## Mn–I pair (neutral atoms, isolated), positive sign corresponds to δ+ on I, lowest electronic state obtained
scalar-relativistic r2SCAN results
dipole moment at a separation of 0.3 Å: 2.07 D
dipole moment at a separation of 0.35 Å: 0.71 D
dipole moment at a separation of 0.4 Å: 0.90 D
dipole moment at a separation of 0.45 Å: -1.78 D
dipole moment at a separation of 0.5 Å: 0.48 D
dipole moment at a separation of 0.6 Å: 0.24 D

## gas-phase dissociative electron attachment e⁻ + HfCp2(NH2)2 → HfCp2(NH2) + NH2⁻
r2SCAN-D4//ωB97X-D3(BJ) results
remark: not checked against measurements
thermodynamic threshold energy at 0 K: 2.99 eV

## O diffusion along the Σ5 (001) twist grain boundary in fcc Rh
r2SCAN meta-GGA results
remark: this method missed its lab check
E<sub>m</sub> of interstitial O along [310]: 1.21 eV
E<sub>m</sub> of interstitial O along [-130]: 1.21 eV

## SiHN(CH<sub>3</sub>)<sub>2</sub> adsorbed on the Si-terminated CoSi<sub>2</sub>(111) surface
rev-vdW-DF2 results
remark: this method missed its lab check
formation energy (gas-phase reference states: CH<sub>4</sub>, NH<sub>3</sub>, SiH<sub>4</sub>, H<sub>2</sub>): 0.26 eV